{"formula": "WMoTe4", "case": "free-standing 2D crystal, uniaxial strain εxx = +3%, x ∥ shortest lattice vector", "xc": "GLLB-SC", "remark": "doubtful: the k-points may have missed a band edge, or a crossing of bands", "hole effective mass (harmonic mean over directions) [m_0]": 0.506}
{"formula": "PbSrTi2O6", "sg": "Amm2", "xc": "DFT-PBE", "effective mass of electrons [m_0]": 0.82}
{"formula": "cubic ZrO2", "sg": "Fm-3m", "case": "at 4 GPa", "xc": "DFT-PBE", "calculated electronic band gap [eV]": 3.36, "measured": "ZrO2 (cubic fluorite, Fm-3m) at ambient pressure: band gap = 5.8 eV (indirect)"}
{"formula": "Ti4CN3", "sg": "C2/m, monoclinic", "xc": "DFT-PBEsol", "formation enthalpy [eV/atom]": -1.73}
{"formula": "Tl3GeF7", "sg": "P4/mbm, tetragonal", "case": "-0.8% (001) biaxial strain", "xc": "PET-MAD-S 1.6 (machine-learned potential)", "ΔE vs. the undeformed cell [meV/atom]": 0.304, "average of the two in-plane principal stresses (tension taken as positive) [GPa]": -0.356}
{"formula": "GeSiO4", "sg": "C2221", "case": "on the lattice of SnSiO4", "xc": "HSE06@PBE", "calculated electronic band gap [eV]": 5.99}
{"formula": "Al4PAs3", "sg": "Pmm2", "xc": "DFT-PBE", "calculated electronic band gap [eV]": 1.35}
{"formula": "Cs2Pb2Cl3Br3", "sg": "Pmm2", "xc": "revPBE", "hole effective mass (harmonic mean over directions) [m_0]": 0.178}